First-principles data

zinc-blende indium(III) arsenide, Co replacing In, each chemical potential set to the energy per atom of the pure element
functional: rev-vdW-DF2 with HSE06 band edges
remark: not checked against measurements
formation energy with Fermi level in mid gap: 1.75 eV
most stable charge with Fermi level in mid gap: -1 e

YAl$_{3}$N$_{4}$ [Cm], Cr replacing Y, chemically ordered alloy, elemental reservoirs (Δμ$_{i}$ = 0 for all species)
functional: rev-vdW-DF2 with HSE06 band edges
remark: not checked against measurements
formation energy with Fermi level in mid gap: 0.90 eV
most stable charge with Fermi level in mid gap: 1 e

bixbyite yttrium(III) oxide, Sn replacing Y, at the 8a Wyckoff position, CN = 6 (O), d$_{avg}$ = 2.28 Å, Δμ$_{i}$ = 0 for all exchanged species, referenced to the pure elements
functional: r2SCAN with HSE06 band edges
remark: not checked against measurements
formation energy with Fermi level in mid gap: 5.34 eV
most stable charge with Fermi level in mid gap: 1 e

ordered GeSe$_{0.75}$S$_{0.25}$ [P-1], As replacing Ge, ordered alloy, site 2i, nearest neighbors S ×1 and Se ×2, mean distance 2.53 Å, μ set to pure-element values
functional: rev-vdW-DF2 with HSE06 band edges
remark: not checked against measurements
formation energy with Fermi level in mid gap: 0.91 eV
most stable charge with Fermi level in mid gap: 1 e

CdI2-type hafnium disulphide, Cu at an interstitial site, each chemical potential set to the energy per atom of the pure element
functional: r2SCAN+rVV10 with HSE06 band edges
remark: a lower state may be missing; not checked against measurements
formation energy with Fermi level in mid gap: -0.26 eV
most stable charge with Fermi level in mid gap: 1 e

trigonal LN, Ru replacing Li, each chemical potential set to the energy per atom of the pure element
functional: rev-vdW-DF2 with HSE06 band edges
remark: not checked against measurements
formation energy with Fermi level in mid gap: 2.99 eV
most stable charge with Fermi level in mid gap: 3 e

rutile titania [P4$_{2}$/mnm], P at an interstitial site, each chemical potential set to the energy per atom of the pure element
functional: r2SCAN with HSE06 band edges
remark: a lower state may be missing; an unsure finite-size correction; not checked against measurements
formation energy with Fermi level in mid gap: -4.93 eV
most stable charge with Fermi level in mid gap: 5 e

tetragonal BaTiO3 [P4mm], In on Ba's site, with the pure elements as reservoirs
functional: HSE06
remark: the perfect host is probably unstable at 0 K; not checked against measurements
formation energy with Fermi level in mid gap: 4.52 eV
most stable charge with Fermi level in mid gap: 1 e
formation energy with Fermi level at valence band top (charge +1): 2.83 eV
formation energy with Fermi level at valence band top (charge 0): 5.31 eV
formation energy with Fermi level at valence band top (charge -1): 8.03 eV

calcium difluoride [Fm-3m], O replacing F, each chemical potential set to the energy per atom of the pure element
functional: rev-vdW-DF2 with HSE06 band edges
remark: not checked against measurements
formation energy with Fermi level in mid gap: 3.44 eV
most stable charge with Fermi level in mid gap: -1 e

monoclinic hafnium dioxide, Pd replacing Hf, each chemical potential set to the energy per atom of the pure element
functional: HSE06
remark: a hybrid suits this metal reservoir poorly; not checked against measurements
formation energy with Fermi level in mid gap: 10.30 eV
most stable charge with Fermi level in mid gap: -2 e
formation energy with Fermi level at valence band top (charge 0): 11.21 eV
formation energy with Fermi level at valence band top (charge -1): 13.53 eV
formation energy with Fermi level at valence band top (charge -2): 15.99 eV
formation energy with Fermi level at valence band top (charge -3): 20.35 eV

2H-MoS2 [P63/mmc], interstitial Pd, with the pure elements as reservoirs
functional: HSE06
remark: a lower state may be missing; a hybrid suits this metal reservoir poorly; not checked against measurements
formation energy with Fermi level in mid gap: 1.02 eV
most stable charge with Fermi level in mid gap: 0.00 e
formation energy with Fermi level at valence band top (charge 0): 1.02 eV

ordered Ge$_{0.25}$Si$_{0.75}$ [P-4m2], Br replacing Ge, chemically ordered alloy, elemental reservoirs (Δμ$_{i}$ = 0 for all species)
functional: HSE06
remark: not checked against measurements
formation energy with Fermi level in mid gap: 3.09 eV
most stable charge with Fermi level in mid gap: 1 e
formation energy with Fermi level at valence band top (charge +2): 2.39 eV
formation energy with Fermi level at valence band top (charge +1): 2.63 eV
formation energy with Fermi level at valence band top (charge 0): 3.37 eV